Computed values

[r²SCAN] Ga2Al2AsSb3 (space group No. 156), neutral Sb monovacancy (next to 1 Al and 3 Ga), 32-site supercell, all Δμ = 0 relative to the elemental phases: formation energy = 3.2 eV
[r²SCAN] Y2RuPt3Ga4 (space group P-4m2), neutral Ga vacancy (site 1 of 3), 30-atom cell, from the pure elements (remark: doubtful: it includes the strain energy of another functional's geometry): formation energy = 1.7 eV
[HSE] Y5Rh2Pd (space group No. 69), neutral Pd monovacancy, 32-site supercell, all Δμ = 0 relative to the elemental phases (remark: doubtful: it includes the strain energy of another functional's geometry): formation energy = 2.7 eV
[PET-MAD-S 1.6 (machine-learned potential)] In4Ga4PSb7 (space group No. 6), neutral Sb monovacancy (site 3 of 7), 32-site supercell, all Δμ = 0 relative to the elemental phases: formation energy = 2.3 eV
[PET-OMat-S (machine-learned potential)] FePtPd2Ni4 (space group No. 47), neutral Fe-on-Pt antisite defect, 32-site supercell, all Δμ = 0 relative to the elemental phases: formation energy = 0.0 eV
[r²SCAN] AuAgIn4 (space group No. 123), neutral Ag monovacancy, 24-site supercell, all Δμ = 0 relative to the elemental phases: formation energy = 0.5 eV
[GGA-PBEsol] KAgO2 (space group No. 47), neutral Ag monovacancy, 32-site supercell, all Δμ = 0 relative to the elemental phases: formation energy = 4.0 eV
[WC] Sr2Ti2O5 (space group No. 123), neutral O monovacancy (site 1 of 2), 36-site supercell, all Δμ = 0 relative to the elemental phases (remark: doubtful: it includes the strain energy of another functional's geometry): formation energy = 5.5 eV
[HSE] zinc oxide (space group No. 160), neutral Zn monovacancy (site 2 of 3), O-rich case, periodic cell with 24 atoms (remark: doubtful: it includes the strain energy of another functional's geometry): formation energy = 3.7 eV
[DFT-LDA] Ag2SnSbTe4 (space group No. 10), neutral Sn-on-Sb antisite defect, 32-site supercell, all Δμ = 0 relative to the elemental phases (remark: doubtful: it includes the strain energy of another functional's geometry): formation energy = -0.3 eV
[HSE] Ca3AsP2 (space group No. 189), neutral N at an interstitial site, 36-site supercell, all Δμ = 0 relative to the elemental phases (remark: doubtful: it includes the strain energy of another functional's geometry): formation energy = 0.5 eV
[r²SCAN+SOC] ScRu2Ga2 (space group No. 127), neutral Sc-on-Ru antisite defect, 30-site supercell, all Δμ = 0 relative to the elemental phases (remark: doubtful: it includes the strain energy of another functional's geometry): formation energy = 0.7 eV
[PET-OMAD-S+D3(BJ) (machine-learned potential)] Ga2Al2BAs5 (space group No. 160), neutral As self-interstitial, 40-site supercell, all Δμ = 0 relative to the elemental phases: formation energy = 1.2 eV
[MACE-MPA-0 (machine-learned potential)] CdHg2Te3 (space group No. 156), neutral Cd monovacancy (site 1 of 2), 36-site supercell, all Δμ = 0 relative to the elemental phases: formation energy = 1.6 eV
[MACE-MPA-0 (machine-learned potential)] Mg3GeSi4N8 (space group No. 5), neutral N monovacancy (site 3 of 4), 32-site supercell, all Δμ = 0 relative to the elemental phases: formation energy = 4.4 eV
[r²SCAN] Zr4NbCN4 (space group No. 166), neutral Nb-on-Zr antisite defect (next to 3 C and 3 N), 30-site supercell, all Δμ = 0 relative to the elemental phases: formation energy = 1.2 eV
[mBEEF] Ga3AlAs2Sb2 (space group No. 5), neutral Ga-on-Al antisite defect, 32-site supercell, all Δμ = 0 relative to the elemental phases (remark: doubtful: it includes the strain energy of another functional's geometry): formation energy = 0.3 eV
[MS1] NbWMo14 (space group No. 123), neutral Nb-on-Mo antisite defect (site 2 of 5), 32-site supercell, all Δμ = 0 relative to the elemental phases (remark: doubtful: it includes the strain energy of another functional's geometry): formation energy = -0.5 eV
[SevenNet-0 (machine-learned potential)] CaAlF6 (space group No. 225), neutral Al monovacancy, 32-site supercell, all Δμ = 0 relative to the elemental phases (remark: doubtful: the cell isn't fully relaxed): formation energy = 18.2 eV
[HSE] Y5SbBi4 (space group No. 71), neutral Bi monovacancy (site 1 of 2), 30-site supercell, all Δμ = 0 relative to the elemental phases (remark: doubtful: it includes the strain energy of another functional's geometry): formation energy = 3.2 eV
[BEEF-vdW] Y8P3S4 (space group No. 12), neutral P monovacancy (site 1 of 2), 30-site supercell, all Δμ = 0 relative to the elemental phases (remark: doubtful: it includes the strain energy of another functional's geometry): formation energy = 3.9 eV
[r²SCAN+SOC] YSc2Zn (space group P4/mmm), neutral B interstitial, 32-atom cell, from the pure elements (remark: doubtful: it includes the strain energy of another functional's geometry): formation energy = -0.1 eV
[r²SCAN+rVV10] Y2PdAu3Ga4 (space group No. 115), neutral Pd self-interstitial, 30-site supercell, all Δμ = 0 relative to the elemental phases: formation energy = 0.7 eV
[GGA-PBEsol] HgZn3SeTe3 (space group No. 38), neutral Zn monovacancy (next to 2 Se and 2 Te), 32-site supercell, all Δμ = 0 relative to the elemental phases: formation energy = 1.6 eV